DFT results

## n = 3 Ruddlesden–Popper Sr$_{4}$Ti$_{3}$O$_{10}$, biaxial ε$_{∥}$ = +1%, (001) plane
PET-OMAD-S (machine-learned potential) results
average volume per atom: 12.6 Å3/atom

## Ag2Sn3 (P-3m1)
DFT-r2SCAN results
average volume per atom: 24.5 Å3/atom

## Cs1 F7 Lu1 Y1 (Amm2, #38)
SOGGA results
average volume per atom: 17.1 Å3/atom

## Hf2 Sn1 Ta1 (Cmcm, #63)
HISS results
average volume per atom: 20.4 Å3/atom